Calculated properties

formula	symmetry	system	theory	remark	work function [eV]
trigonal TiNi3Zn2 intermetallic	P-3m1, trigonal	(10-10) slab, 10.6 Å slab	LDA	-	4.10
tetragonal Ca4ZnAl intermetallic	P4/mmm, tetragonal	(110) slab, 7.8 Å slab	WC	-	3.03
hexagonal LuCuAl intermetallic	P-62m, hexagonal	(10-10) slab, 6.0 Å slab	BEEF-vdW	-	3.50
L12 FeNi3(311) slab	-	4.2 Å slab	HSE	doubtful: the run may have ended in a false, metastable or unconverged electronic or spin state	4.37
orthorhombic Ba3Au3Ag2 intermetallic	Cmcm, orthorhombic	(110) slab, 8.8 Å slab	GGA-PBEsol	-	2.50
tetragonal Pt3Ni5 intermetallic	P4/mmm, tetragonal	(110) slab, 3.8 Å slab	GGA-PBEsol	-	5.48
orthorhombic VW2Si6 (vanadium tungsten silicide)	Immm, orthorhombic	(010) slab, 15.6 Å slab	r²SCAN+rVV10	-	4.55
CoNiW2P4	P-3m1	(11-20) surface, 8.2 Å film	r²SCAN	-	4.95
CrP	-	(100) film, about 9 Å thick	GGA-PBEsol	-	4.57
Hf2Mn3Ga	P63/mmc	(10-10) surface, 12.7 Å film	r²SCAN	-	4.20
orthorhombic Au2SnBi intermetallic	Pmmn, orthorhombic	(100) slab, 6.6 Å slab	r²SCAN	-	4.49
PtNi2Cu3	P3m1	(11-20) surface, 5.2 Å film	r²SCAN	doubtful	4.53